{"compound": "Ba2TlPb5", "space_group": "Amm2, orthorhombic", "system": "nonmagnetic calculation", "method": "r²SCAN+rVV10", "volume [Å³/atom]": 33.2}